Calculated properties

Mg4MnCd3S4Te4 (Cm), +4.5% uniaxial strain along [010] by LAK → total magnetic moment per atom 0.31 μB/atom
Y3Ru2Al (P4/mmm) by HSE12s+SOC → electronic density of states near the Fermi level (within about 0.2 eV) 0.452 states/eV per atom
Pt3C (P6322) by HSE → electronic density of states near the Fermi level (within about 0.2 eV) 0.387 states/eV per atom
Au3Ni4In2 (C2/m) by vdW-DF3-opt2 → electronic density of states near the Fermi level (within about 0.2 eV) 0.507 states/eV per atom
Ge2Si2C (Imm2) by PET-OMat-S (machine-learned potential) → G_VRH 61.32 GPa, E_Hill 152.3 GPa, Hill-averaged Poisson ratio 0.242, HV (empirical estimate) 9.259 GPa, polycrystalline P-wave velocity 6.633 km s⁻¹, S-wave velocity of the polycrystalline material 3.869 km s⁻¹
Y6In3O2 (I4/mmm) by WC → electronic density of states near the Fermi level (within about 0.4 eV) 0.574 states/eV per atom
hexagonal LiO (P6_3/mmc), -1.5% uniaxial strain along [1-100] by HSE06+BSE → binding energy of the first direct exciton 2.564 eV
IrTi7 (Fmmm) by vdW-DF (remark: doubtful: it includes the strain energy of another functional's geometry) → ΔE relative to Fm-3m -36.63 meV per atom
Zr4AlCdC2 (P-6m2) by RPA@r2SCAN → formation energy per atom -0.69 eV atom⁻¹
Cu3Pb (R-3m) by PET-OMat-S (machine-learned potential) → θD from elastic constants 180.1 K
Pt3Se4Te2 (Cm), at 4.5 GPa by rev-vdW-DF2 → mean atomic volume 20.6 Å3/atom
LaAuAl (P-6m2) by MS-PBEl → calculated Eg 0.00 eV